First-principles data

[HSE06 on r2SCAN geometries] bulk AlAs (F-43m) in which 3.12% of the arsenic sites are occupied by silicon (impurity density 6.8×10²⁰ cm⁻³), neutral dopants in a periodic supercell, undoped r2SCAN lattice parameters, without SOC (remark: not checked against measurements): distance of E_F below the VB edge = 0.126 eV, E_CBM − E_F = 2.069 eV
[TASK on r2SCAN geometries] InAlP2:Be (P-4m2, 12.5% of Al sites, [Be] = 1.4×10²¹ cm⁻³), ordered-alloy model without spin-orbit coupling, periodic arrangement of neutral dopant atoms, undoped bulk r2SCAN cell dimensions (remark: not checked against measurements): distance of E_F below the VB edge = 0.301 eV, E_CBM − E_F = 2.866 eV